| crystal | symmetry | case | theory | remark | result |
|---|---|---|---|---|---|
| Ga-Al-Bi compound GaAlBi2 | #122 | (110) surface plane, slab thickness = 9.0 Å | MS-B86bl | doubtful: it includes the strain energy of another functional's geometry | specific surface energy 0.36 J/m2 |
| stannite-type copper cadmium tin sulfide | - | Te_Sn, substitution level 1/4 | DFT-r2SCAN | - | lattice constant a 5.582 Å; unit-cell edge length c 11.01 Å; mean distance between the dopant and its 4 nearest neighbours 2.606 Å; atomic volume change ΔΩ/Ω0 1.183 % |
| AgAsS | #62 | V_S[0], 48-atom supercell, referenced to the pure elements | DFT (LDA) | doubtful: it includes the strain energy of another functional's geometry | formation energy 1.59 eV |
| strontium silver sulfide (SrAg2S2) | #164 | - | LAK | - | effective mass of electrons 0.23 m0 |